- Pd2Si (space group P-62m, #189), Fe2P-type crystal, [0001] tensile test, cell otherwise free to relax: RPBE true tensile stress (at 1% tensile strain) 0.60 GPa, true tensile stress (at 2.5% tensile strain) 1.57 GPa, true tensile stress (at 5% tensile strain) 3.25 GPa, true tensile stress (at 7.5% tensile strain) 4.88 GPa, true tensile stress (at 10% tensile strain) 6.93 GPa
- RuSi (space group Pm-3m), under a constant hydrostatic pressure of 8 GPa, in tension along [100], other stresses relaxed, stress and strain counted from the hydrostatic state: DFT-r2SCAN true tensile stress (at 1% tensile strain) 5.05 GPa, true tensile stress (at 2.5% tensile strain) 12.0 GPa, true tensile stress (at 5% tensile strain) 22.3 GPa, true tensile stress (at 7.5% tensile strain) 28.7 GPa, true tensile stress (at 8.8% tensile strain) 30.7 GPa
- TiO2 (space group I4_1/amd, #141), anatase-type lattice, tensile strain along [110] under uniaxial stress, other stresses relaxed: DFT-PBEsol (remark: past the first instability in r2SCAN) true tensile stress (at 37.5% tensile strain) 46.1 GPa, true tensile stress (at 40% tensile strain) 46.5 GPa, true tensile stress (at 42.5% tensile strain) 46.8 GPa, true tensile stress (at 45% tensile strain) 46.6 GPa, true tensile stress (at 47.5% tensile strain) 46.3 GPa, true tensile stress (at 50% tensile strain) 45.8 GPa
- CoAl (space group Pm-3m, #221), tensile loading in the [100] direction, uniaxial stress state: DFT-PBEsol true tensile stress (at 1% tensile strain) 1.98 GPa, true tensile stress (at 2.5% tensile strain) 4.45 GPa, true tensile stress (at 5% tensile strain) 7.74 GPa, true tensile stress (at 7.5% tensile strain) 10.6 GPa, true tensile stress (at 10% tensile strain) 13.0 GPa, true tensile stress (at 12.5% tensile strain) 14.5 GPa
- Ru (space group P6_3/mmc, #194), ordered P-for-Ru substitution (1 per 16 Ru sites), neutral Ru15P cell of symmetry Pm, in tension along [0001], other stresses relaxed: RPBE (remark: the cell distorts with no load, and only one orientation of that was followed) true tensile stress (at 11.2% tensile strain) 27.1 GPa, true tensile stress (at 12.5% tensile strain) 26.4 GPa
- CdS (space group P63mc), wurtzite structure, in tension along [0001], other stresses relaxed: DFT-PBEsol true tensile stress (at 1% tensile strain) 0.67 GPa, true tensile stress (at 2.5% tensile strain) 1.72 GPa, true tensile stress (at 5% tensile strain) 3.55 GPa, true tensile stress (at 7.5% tensile strain) 5.46 GPa, true tensile stress (at 10% tensile strain) 7.33 GPa, true tensile stress (at 12.5% tensile strain) 9.06 GPa
- NbC (space group Fm-3m, #225), tensile loading in the [111] direction, uniaxial stress state: RPBE true tensile stress (at 1% tensile strain) 4.18 GPa, true tensile stress (at 2.5% tensile strain) 10.4 GPa, true tensile stress (at 5% tensile strain) 20.3 GPa, true tensile stress (at 7.5% tensile strain) 29.4 GPa, true tensile stress (at 10% tensile strain) 38.1 GPa
- SiO2 (space group P4_2/mnm, #136), rutile structure, uniaxial tensile stress along [001]: RPBE true tensile stress (at 1% tensile strain) 5.35 GPa, true tensile stress (at 2.5% tensile strain) 12.7 GPa, true tensile stress (at 5% tensile strain) 23.3 GPa, true tensile stress (at 7.5% tensile strain) 32.1 GPa, true tensile stress (at 10% tensile strain) 39.2 GPa, true tensile stress (at 12.5% tensile strain) 44.7 GPa
- BaF2 (space group Fm-3m, #225), CaF2-type, under uniaxial tensile stress along [100]: DFT-r2SCAN true tensile stress (at 15% tensile strain) 10.9 GPa